Simulation summary

According to DFT (r2SCAN), Sc3V2Si3 (P63/mcm) has a mean atomic volume of 17 Å3/atom.
At the DFT (r2SCAN) level, SrIr2O6 (P-31m) shows a magnitude of e²qQ/h at the O site of 4.10 MHz and a highest nuclear quadrupole resonance frequency of oxygen of 1.13 MHz.
At the r2SCAN+rVV10 level, Sn3Ge2Te6 (No. 166) shows an average interband dielectric loss factor ε″ over the 800–2500 nm band of 14.
According to r2SCAN+rVV10, C11H11F3N2O4S (No. 2) has a mean atoms-in-molecules (AIM) basin volume for C of 9.5 Å3, a mean atoms-in-molecules (AIM) basin volume for H of 5.4 Å3, a mean atoms-in-molecules (AIM) basin volume for O of 17.1 Å3, a mean atoms-in-molecules (AIM) basin volume for N of 12.2 Å3, a mean atoms-in-molecules (AIM) basin volume for S of 4.9 Å3 and a mean atoms-in-molecules (AIM) basin volume for F of 15.1 Å3.